DFT results

According to PBEsol on HSE06 geometries, the As–vacancy pair (As_Ge–V_Ge) in Ge (germanium) (at the measured lattice, charge 0, spin 1/2, about Cs symmetry, nucleus: Ge with 3 Ge at 2.47 to 2.55 Å, 3.52 Å from the atom with the most spin, mean of 2 alike) (remark: probably depends on the cell's size; sensitive to the k-mesh) has a Voronoi spin population of the atom of 0.040 electrons.

According to rev-vdW-DF2, the surface step NH3* + Cl* → NH2* + HCl* on the Si/Ti-terminated (0001) face of Ti5Si3 (remark: this method missed its lab check; the program warned about an electronic state) has an activation barrier with respect to the separately adsorbed reactants of 2.38 eV.

At the r²SCAN+rVV10 level, the reaction SiH4(g) → SiH3* + H* (dissociative adsorption; SiH3 goes to the Al atom and H to the N atom) at two top atoms that face each other across a trough (bare Al and bare N) on clean AlN(10-10) (1.23 nm² cell) (remark: this method missed its lab check on barriers) shows a surface reaction barrier from the adsorbed reactant, E_act of 0.57 eV, a TS energy vs. separated reactants of 0.02 eV and an E_a,rev of 1.60 eV.

At the r²SCAN+rVV10//rev-vdW-DF2 level, the reaction CH3CH(CH3)OH* → CH3C(CH3)OH* + H* on Rh(111) precovered with 3.0 CH2CHCH2 per nm² (1.01 nm² cell) (remark: the same calculation in rev-vdW-DF2 missed its lab check on clean surfaces' barriers; the slab's lower magnetic state isn't used; it binds differently on the clean surface) shows a transition-state destabilisation relative to the clean surface, both energies referenced to the gas (positive = less stable) of 0.43 eV.